Simulation summary

We ran r²SCAN+rVV10 with HSE06 band edges on Cu(111) on SiC(10−10) (4H structure) and found that its electron barrier is 1.73 eV. As measured, Cu on SiC has a Schottky barrier for electrons of 1.3 eV (300 K, n-type; average where reported values spread).